First-principles data

crystal, symmetry, case, functional, result
C4HN5, P21/c, "+1.5% uniaxial strain along [100], other dimensions held", evGW0@r²SCAN, computed E_g^dir 7.299 eV
Sc2Ta2BC2, "P1, No. 1", lattice parameters set to Sc2Mo2BC2 values, DFT (r2SCAN), average distance from each atom to its closest neighbor 2.150 Å; mean distance between the tantalum site and the 4 closest atoms 2.122 Å